Computed values

Within DFT (r2SCAN), TiTa6W5 (Amm2, no. 38) is found to have a shear modulus of 72 GPa and a Young's modulus (Y) of 197 GPa.
Dy2CO (R-3m) was studied in DFT (r2SCAN), where its shear modulus equals 102 GPa and its Young's modulus (Y) equals 248 GPa.
Within DFT (r2SCAN), Ag8Al (I4/mmm, no. 139) is found to have a shear modulus of 30 GPa and a Young's modulus (Y) of 83 GPa.
La2Al3Sn (P6/mmm) was studied in DFT (r2SCAN), where its shear modulus equals 49 GPa and its Young's modulus (Y) equals 118 GPa.